{"formula": "HgSr2O2Br2", "sg": "C2/m", "xc": "DFT-LDA", "formation energy per atom [eV per atom]": -2.26}
{"formula": "Nb2IrPd", "sg": "P4/mmm", "xc": "MS2", "formation energy per atom [eV per atom]": -0.47}
{"formula": "PtCaGe", "sg": "Imm2", "xc": "optPBE-vdW", "remark": "doubtful: it includes the strain energy of another functional's geometry", "formation energy per atom [eV per atom]": -0.93}
{"formula": "LiAlO2 (lithium aluminate)", "sg": "I-42d", "case": "on the lattice of LiGaO2", "xc": "BLYP", "calculated E_g^dir [eV]": 5.302}
{"formula": "ordered Sn0.25Si0.75", "sg": "Pmmn", "case": "-3% uniaxial strain along [010]", "xc": "mBJ", "calculated band gap [eV]": 0.88}
{"formula": "In4GaP2Sb3", "sg": "R3m", "case": "-1% biaxial strain in the (0001) plane", "xc": "TM", "V/N [Å3/atom]": 29.0}
{"formula": "orthorhombic antimony trisulfide", "case": "+4.5% biaxial strain in the (001) plane, other dimensions held", "xc": "rVV10", "strain energy per atom [meV atom⁻¹]": 22.45, "half-trace of the in-plane stress tensor (compression negative) [GPa]": 2.787}
{"formula": "AlTi4C2S", "sg": "P-6m2", "xc": "r2SCAN meta-GGA", "formation energy per atom [eV per atom]": -1.14}
{"formula": "MoHf2", "sg": "Cmcm", "case": "+2% uniaxial strain along [010]", "xc": "r2SCAN meta-GGA", "V/N [Å3/atom]": 19.9}
{"formula": "Y4N3", "sg": "Pm-3m", "xc": "r2SCAN meta-GGA", "D(E) averaged from about 0.2 eV below to about 0.2 eV above E_F [states/eV per atom]": 0.362}
{"formula": "Li3PSe4", "sg": "I-42m", "xc": "SCAN", "remark": "doubtful: it includes the strain energy of another functional's geometry", "formation energy per atom [eV per atom]": -0.87}
{"formula": "LaAs2 (lanthanum diarsenide)", "sg": "P21/m", "xc": "DFT (PBEsol)", "remark": "without LO-TO splitting", "top zone-centre optical mode [1/cm]": 179}